First-principles data

r2SCAN on HSE06 geometries predicts that S on O's site next to S on O's site in monoclinic HfO2 (space group P21/c) (charge +1, spin 1/2, on the O site with 3 Hf at a mean 2.08 Å and the O site with 3 Hf at a mean 2.08 Å, about C1 symmetry, nucleus: O with 4 Hf at 2.14 to 2.26 Å, 2.97 Å from the atom with the most spin) (remark: this charge is never the stable one) has a net spin on the atom (in its Voronoi cell) of 0.019 electrons. r2SCAN on HSE06 geometries predicts that Ni on Si's site in 3C-SiC (space group F-43m) (3C polytype, charge +1, spin 1/2, about C3v symmetry, nucleus: Si with 4 C at 1.88 to 1.89 Å, 3.07 Å from the atom with the most spin, mean of 3 alike) has a net spin on the atom (in its Voronoi cell) of 0.005 electrons.